211 MAX phase vanadium aluminium carbide by r²SCAN + Boltzmann transport (remark: this method missed its lab check) → electron mean free path at 295 K, as ρλ over the phonon-limited resistivity (along a) 6.36 nm, electron mean free path at 295 K, as ρλ over the phonon-limited resistivity (along c) 5.12 nm, current-weighted electron mean free path at 295 K (along a) 7.53 nm, current-weighted electron mean free path at 295 K (along c) 5.85 nm
clean Cu(111) surface, O atom (bonded to 3 Cu of the surface) of reacted HO2 (split into OH (on Cu) and O (on Cu)), coverage 1.14 per nm² by r²SCAN+rVV10 (remark: other products may be lower) → shortest bond length O-Cu (to the surface) 1.87 Å, longest bond length O-Cu (to the surface) 1.89 Å, height above the adsorbate-free surface's top heavy atom 1.2 Å
isolated neutral Al–Ca diatomic system, lowest electronic state found, head-on collision, by centre-of-mass energy by scalar-relativistic Hartree-Fock (remark: not checked against measurements) → distance of closest approach (at 1000 eV) 0.4266 Å, distance of closest approach (at 3000 eV) 0.2644 Å
monoclinic zirconium(IV) oxide (space group No. 14), N_{O}–Ge_{Zr} pair, charge -1, on the O site with 4 Zr at 2.15 to 2.27 Å by r²SCAN (remark: such values missed their lab check) → initial-state O 1s binding-energy shift from the perfect crystal (one atom 3.1 Å from the defect's centre) -0.14 eV, initial-state O 1s binding-energy shift from the perfect crystal (one atom 3.3 Å from the defect's centre) -0.16 eV, initial-state O 1s binding-energy shift from the perfect crystal (mean over 2 atoms 3.5 Å from the defect's centre) -0.17 eV, initial-state O 1s binding-energy shift from the perfect crystal (one atom 3.7 Å from the defect's centre) -0.14 eV
a-InGaZnO (In:Ga:Zn = 10:1:1), O atom (bonded to 4 In; 3.73 Å from the defect) at an O vacancy (charge +2; the missing O was bonded to 3 In; nearest metals In at 2.3 Å, In at 2.3 Å, In at 2.5 Å, In at 3.1 Å and In at 3.2 Å) by LAK on r²SCAN geometries (remark: such values missed their lab check; a learned potential made the glass) → quadrupole coupling C_Q of ¹⁷O -2.37 MHz
(110) GaAs capped with HfO2, O atom (bonded to 3 Hf at 2.08 to 2.15 Å; 4.7 Å into the amorphous HfO2 from the interface) in a stack by HSE06 (remark: one small model of the interface) → intrinsic-atomic-orbital (IAO) charge of O (ground state) -0.79 e
otherwise H-passivated Si(111) surface, reaction B2H6(g) → BH3* + BH3(g) (dissociative adsorption) at two neighbouring top atoms (bare Si and bare Si), 1.15 nm² cell by r²SCAN+rVV10 (remark: the saddle covers only part of the step) → B-Si distance at the transition state (a bond that the reaction forms) 2.21 Å, B-B distance at the transition state (a bond that the reaction breaks) 1.92 Å, B-H distance at the transition state (a bond that the reaction breaks, shorter of two) 1.32 Å, B-H distance at the transition state (a bond that the reaction breaks, longer of two) 1.77 Å, lower bound on the transition state's imaginary frequency 420 cm-1
bare Ru(0001), trichloro(cyclopentadienyl)hafnium adsorbed, 1.01 nm² cell by r²SCAN+rVV10 (remark: the adsorbed molecule has a nearly broken bond) → change in the cell's dipole moment on adsorption (positive if its positive end points outward) 0.26 e Å, change in work function on adsorption -0.52 eV, zero-point correction to the adsorption energy -0.08 eV, harmonic entropy of adsorption (250 °C, 1 bar) -209 J/(mol K)
gaseous B2H6, name: diborane by binary-encounter-Bethe (BEB) theory on Hartree-Fock orbitals with an ωB97M-V threshold (remark: not checked against measurements) → electron-impact ionization rate coefficient (Maxwellian electrons, kT = 2 eV) 6.2e-17 m³/s, electron-impact ionization rate coefficient (Maxwellian electrons, kT = 3 eV) 7.4e-16 m³/s, electron-impact ionization rate coefficient (Maxwellian electrons, kT = 5 eV) 6.3e-15 m³/s, electron-impact ionization rate coefficient (Maxwellian electrons, kT = 10 eV) 3.8e-14 m³/s
gaseous Ru(CO)2(CNMe), name: dicarbonyl(methyl isocyanide)ruthenium by binary-encounter-Bethe (BEB) theory on Hartree-Fock orbitals with an ωB97M-V threshold (remark: not checked against measurements; Hartree-Fock's electronic state may differ from DFT's) → electron-impact ionization rate coefficient (Maxwellian electrons, kT = 2 eV) 1.4e-15 m³/s, electron-impact ionization rate coefficient (Maxwellian electrons, kT = 3 eV) 6.7e-15 m³/s, electron-impact ionization rate coefficient (Maxwellian electrons, kT = 5 eV) 3.1e-14 m³/s, electron-impact ionization rate coefficient (Maxwellian electrons, kT = 10 eV) 1.3e-13 m³/s
amorphous InGaZnO4 generated with a cooling rate of 270 K/ps, Zn atom (bonded to 3 O; to 4 O without the defect; 1.69 Å from the defect) at an O vacancy (charge 0; the missing O was bonded to 2 In and 1 Zn; nearest metals Zn at 1.7 Å, In at 1.9 Å, In at 2.4 Å, Zn at 2.9 Å and Zn at 3.1 Å) by HSE06 on r²SCAN geometries (remark: such values missed their lab check; a learned potential made the glass) → quadrupole coupling C_Q of ⁶⁷Zn -13.4 MHz
aqueous-phase scission of the silicon–nitrogen bond in Si(OH)3-NHSi(CH3)3 (a molecular model for SiCN) by HF, 3 further explicit waters, etchant at 1 mol/L, associative path by ωB97M-V/SMD//B3LYP-D4 (remark: this method missed its lab check) → electronic energy of the reactant complex relative to the separated reactants -52.5 kJ/mol, electronic energy of the first transition state relative to the separated reactants (Si-F forms) -46.5 kJ/mol, electronic energy of the intermediate relative to the separated reactants (adduct) -99.8 kJ/mol, electronic energy of the second transition state relative to the separated reactants (Si-N breaks) -72.2 kJ/mol, electronic energy of the product complex relative to the separated reactants -101.3 kJ/mol
a free-standing (100) film of 6 cation layers cut from monoclinic (P21/c) HfO2, with 1 H2O taken up on each face per 27 Å² cell by r²SCAN+rVV10 (remark: not checked against measurements) → mean bond length of O bound to 2 cations (at the surface) 1.97 Å, mean Bader charge of O bound to 2 cations (at the surface) -1.22 e, mean bond length of O bound to 4 cations (at the surface) 2.21 Å, mean Bader charge of O bound to 4 cations (at the surface) -1.36 e, mean bond length of OH bound to 1 cation (at the surface) 2.03 Å, mean Bader charge of OH bound to 1 cation (at the surface) -0.66 e
polar orthorhombic (Pca21) Hf0.5Zr0.5O2 with La on 6.25% of the cation sites and compensating vacancies on 1.56% of the O sites, clamped to the polar phase's (111) plane at +3% biaxial strain, in its own lowest orientation, one quasi-random Hf15Zr15La2O63 cell by r²SCAN+rVV10 (remark: not checked against measurements) → energy relative to the polar Pca21 film 0.0 meV per formula unit
reaction Cu(hfac)(vtms)* → Cu(vtms)* + hfac* on Al-terminated θ-CuAl2(001), hfac: hexafluoroacetylacetonate, vtms: vinyltrimethylsilane, SiC5H12 by r²SCAN+rVV10//rev-vdW-DF2 (remark: this method puts whole depositions too far uphill; the surface itself rearranges) → reaction energy (each species adsorbed separately) -1.00 eV
atomic Cl/TaC(100), clean surface, coverage 0.78 per nm² by r²SCAN+rVV10 → net Bader charge on the adsorbate -0.67 e, work function change on adsorption 0.55 eV, magnitude of the adsorbate's Hirshfeld spin moment 0.00 μB